Calculated properties

[r²SCAN+rVV10 with independent particles and HSE06's gap, where absorption reaches 1 per μm] TlCuThTe3 [Cmcm], gap: HSE06, wavelength: 589, thickness: 500 (remark: by direct transitions alone, 0.31 eV above the indirect gap): optical absorption edge taken at α = 1 μm⁻¹ = 1.89 eV
[r²SCAN with independent particles and HSE06's gap, where absorption reaches 1 per μm] Sr6HgRe12O48 [P422], gap: HSE06, wavelength: 420, thickness: 500 (remark: by direct transitions alone, 0.28 eV above the indirect gap): optical absorption edge taken at α = 1 μm⁻¹ = 3.81 eV
[r²SCAN+rVV10 with independent particles and HSE06's gap, where absorption reaches 1 per μm] ordered Hg0.25Cd0.75Se [C2/m], gap: HSE06, wavelength: 589, thickness: 500 (remark: by direct transitions alone, 0.21 eV above the indirect gap): optical absorption edge taken at α = 1 μm⁻¹ = 2.23 eV
[r²SCAN with independent particles and r²SCAN's gap, where absorption reaches 1 per μm] Tl2SiF6 [Fm-3m], gap: own, wavelength: 589, thickness: 500: optical absorption edge taken at α = 1 μm⁻¹ = 5.37 eV
[an independent-particle absorption spectrum (r²SCAN, shifted to HSE06's gap)] MoSeBr [F-43m]: optical absorption edge taken at α = 1 μm⁻¹ = 2.04 eV, ion-clamped dielectric constant within the independent-particle approximation (IPA) = 9.73, variation of the optical absorption onset with polarisation = 0.00 eV, calculated absorption onset offset E_onset − E_g = 0.31 eV
[r²SCAN with independent particles and HSE06's gap, where absorption reaches 1 per μm] LiPHF5 [P1], gap: HSE06, wavelength: 157, thickness: 500: optical absorption edge taken at α = 1 μm⁻¹ = 9.81 eV
[r²SCAN with independent particles and r²SCAN's gap, where absorption reaches 1 per μm] MgNiP2 [P21/c] (remark: by direct transitions alone, 0.35 eV above the indirect gap): optical absorption edge taken at α = 1 μm⁻¹ = 0.64 eV
[an independent-particle absorption spectrum (r²SCAN, shifted to HSE06's gap)] LiTiRhSn [F-43m] (remark: by direct transitions alone, 0.46 eV above the indirect gap): optical absorption edge taken at α = 1 μm⁻¹ = 2.08 eV
[r²SCAN with independent particles and HSE06's gap, where absorption reaches 1 per μm] Ca4AsCl5 [P-3m1]: optical absorption edge taken at α = 1 μm⁻¹ = 3.10 eV
[r²SCAN with independent particles and r²SCAN's gap, where absorption reaches 1 per μm] K2TiH6 [Fm-3m] (remark: by direct transitions alone, 0.12 eV above the indirect gap): optical absorption edge taken at α = 1 μm⁻¹ = 2.35 eV
[r²SCAN with independent particles and HSE06's gap, where absorption reaches 1 per μm] CaAsO2Cl [P21/m] (remark: by direct transitions alone, 0.64 eV above the indirect gap): optical absorption edge taken at α = 1 μm⁻¹ = 5.42 eV
[r²SCAN+rVV10 with independent particles and HSE06's gap, where absorption reaches 1 per μm] K2TiP2 [Ibam]: optical absorption edge taken at α = 1 μm⁻¹ = 1.23 eV
[r²SCAN with independent particles and HSE06's gap, where absorption reaches 1 per μm] AgBiTi2O6 [Cm], gap: HSE06, wavelength: 1550, thickness: 500 (remark: by direct transitions alone, 0.19 eV above the indirect gap): optical absorption edge taken at α = 1 μm⁻¹ = 3.55 eV
[r²SCAN+rVV10 with independent particles and HSE06's gap, where absorption reaches 1 per μm] LaTeF [P63/mmc]: optical absorption edge taken at α = 1 μm⁻¹ = 1.70 eV
[r²SCAN+rVV10 with independent particles and HSE06's gap, where absorption reaches 1 per μm] Si3Cl4F4 [P1] (remark: by direct transitions alone, 0.03 eV above the indirect gap): optical absorption edge taken at α = 1 μm⁻¹ = 2.90 eV
[r²SCAN with independent particles and HSE06's gap, where absorption reaches 1 per μm] AcTeBr [Pmmn] (remark: 0.39 eV above the gap): optical absorption edge taken at α = 1 μm⁻¹ = 3.39 eV
[r²SCAN+rVV10 with independent particles and r²SCAN+rVV10's gap, where absorption reaches 1 per μm] SnNBr [Pmmn] (remark: by direct transitions alone, 0.77 eV above the indirect gap): optical absorption edge taken at α = 1 μm⁻¹ = 2.43 eV
[r²SCAN+rVV10 with independent particles and r²SCAN+rVV10's gap, where absorption reaches 1 per μm] Ag2BaSe2 [P-3m1]: optical absorption edge taken at α = 1 μm⁻¹ = 1.18 eV
[r²SCAN with independent particles and HSE06's gap, where absorption reaches 1 per μm] SrTi2SnO6 [R3m] (remark: by direct transitions alone, 0.31 eV above the indirect gap): optical absorption edge taken at α = 1 μm⁻¹ = 2.88 eV
[r²SCAN+rVV10 with independent particles and HSE06's gap, where absorption reaches 1 per μm] Sr3P4 [Fdd2] (remark: by direct transitions alone, 0.26 eV above the indirect gap): optical absorption edge taken at α = 1 μm⁻¹ = 1.75 eV
[r²SCAN+rVV10 with independent particles and HSE06's gap, where absorption reaches 1 per μm] Cs2LiAlCl6 [Fm-3m], gap: HSE06, wavelength: 589, thickness: 500: optical absorption edge taken at α = 1 μm⁻¹ = 5.73 eV
[r²SCAN with independent particles and HSE06's gap, where absorption reaches 1 per μm] Hg6(B3O6)(BO3) [R3] (remark: by direct transitions alone, 0.16 eV above the indirect gap): optical absorption edge taken at α = 1 μm⁻¹ = 4.04 eV
[r²SCAN with independent particles and r²SCAN's gap, where absorption reaches 1 per μm] Li2MgGeS4 [P-42m], gap: own, wavelength: 589, thickness: 500 (remark: by direct transitions alone, 0.62 eV above the indirect gap): optical absorption edge taken at α = 1 μm⁻¹ = 4.15 eV
[r²SCAN+rVV10 with independent particles and r²SCAN+rVV10's gap, where absorption reaches 1 per μm] KAuSe2 [P4/mbm] (remark: by direct transitions alone, 0.57 eV above the indirect gap): optical absorption edge taken at α = 1 μm⁻¹ = 1.53 eV